Compound, Space group, System, Theory, Result, experiment
BiGe2SbSe6, No. 8, in the Ge2BiSbTe6 lattice, HSE06, calculated E_g (direct) 1.637 eV, -
GeMnSc, No. 129, -, r²SCAN+rVV10, calculated VBM–CBM gap 0.00 eV, -
PbSe3Sn2, No. 71, "ε_biax = +2.25% in the (001) plane, all other strains zero", r²SCANh, calculated E_g (direct) 0.361 eV; energy difference ΔE with respect to the unstrained lattice 12.41 meV per atom; half-trace of the in-plane stress tensor (compression negative) 2.839 GPa, -
NbNi2, Fd-3m, +1.6% biaxial strain in the (001) plane, r²SCAN, cell volume per atom 12.9 Å3/atom, -
LaZnGa, C2/m, -, PET-OMat-S (machine-learned potential), "G_H 36.04 GPa; VRH Young's modulus 87.63 GPa; ΔE relative to Imm2 -3.68 meV per atom; Poisson's ratio from the Hill-averaged bulk and shear moduli 0.216; speed of sound (longitudinal, polycrystalline) 3.873 km s⁻¹; polycrystalline transverse sound velocity 2.332 km s⁻¹", -
Au3CoIn2Sn3, No. 156, in the In2AgAu3Sn3 lattice, PBEsol+DMFT, largest persistent d-electron local moment in the paramagnet 1.835 Bohr magnetons; max. instantaneous d moment 1.935 Bohr magnetons, -
Co3Hf2Zr, No. 123, -, N12, DOS near E_F (about ±0.2 eV) 1.092 states/eV per atom; spin polarization near E_F -15.05 %; highest spin moment of any atom 0.565 Bohr magnetons; MCA energy (positive for easy-axis anisotropy) -0.004 meV per atom; K_u -0.046 MJ/m³; orbital magnetic moment of the most magnetic element 0.034 Bohr magnetons, -
Al2Ga3InN6, No. 21, -, SG4, average high-frequency dielectric constant 5.840; mean long-wavelength refractive index 2.417, -
In2AlGaSe4, P1, -0.8% biaxial strain in the (010) plane, GGA-PBEsol, longest Al bond length in the first coordination shell 2.432 Å; relative change in the (010) interplanar spacing 0.628 %, -
MnTe, No. 136, in the ZnTe lattice, HSE06, highest spin moment of any atom 4.480 Bohr magnetons, "unstrained MnTe (NiAs type, P63/mmc): ordered moment = 5 μB (for Mn)"
V2Co, I4/mcm, -, r²SCAN, DOS near E_F (about ±0.2 eV) 1.074 states/eV per atom, -
ordered Hg0.5Zn0.5S0.5Se0.5, No. 186, -, GGA-PBEsol, bulk modulus K 62 GPa, -
Mg4BC, P-3m1, P-3m1 order with 0% unlike pairs, PET-OMat-S (machine-learned potential), energy relative to the P3m1 ordering 200.5 meV per atom, -
Au6SnSr2, No. 225, -, TPSS, DOS near E_F (about ±0.2 eV) 0.361 states/eV per atom, -
LiCdAlTe3, Cm, -, r²SCAN50, calculated E_g (direct) 4.507 eV, -
FeNi12Pt3, No. 123, P = 8 GPa, MGGAC, DOS near E_F (about ±0.4 eV) 0.907 states/eV per atom; spin polarization near E_F -67.82 %; highest spin moment of any atom 3.167 Bohr magnetons, -